Calculated properties

Task: estimate the DFT-r2SCAN result for the (001) surface of CaZnO2 in Pnma.
Answer: specific surface energy 1.37 J/m2

When TiO2 (P42/mnm) is measured, the density is 4.23 g/cm³ (rutile) and the cohesive energy is 6.6 eV per atom (rutile).
Q: What does r²SCAN+rVV10 give for rutile titanium dioxide?
A: The theoretical density is 4.28 g cm⁻³ and the cohesive energy E<sub>c</sub> is 6.91 eV/atom.

Q: What does DFT-r2SCAN give for Ti<sub>4</sub>O<sub>4</sub>N in I4/m?
A: The magnetization M is 0.00 μB/atom.

Task: estimate the DFT-r2SCAN result for the (011) surface of Y<sub>3</sub>ThCu<sub>8</sub> in Pmm2.
Answer: specific surface energy 1.21 J/m2

Q: What does DFT-r2SCAN give for CoNi3Al4 in Im-3m?
A: The bulk elastic modulus is 174 GPa.

Task: estimate the DFT-r2SCAN result for trivanadium heptoxide in C2 (remark: the magnetic order is undecided).
Answer: largest local moment 0.44 Bohr magnetons, saturation magnetic polarisation J<sub>s</sub> 0.11 T, Fermi-level spin polarization magnitude 100 % and energetic preference for ferromagnetism over the lowest-lying alternative ordering 3 meV per magnetic atom

Task: estimate the DFT-r2SCAN result for NiZnSi in Pnma.
Answer: magnetization M 0.00 μB/atom

Q: What does DFT-r2SCAN give for the (110) surface of ZnBeGe<sub>2</sub>N<sub>4</sub> in I-4?
A: The specific surface energy is 2.07 J/m2.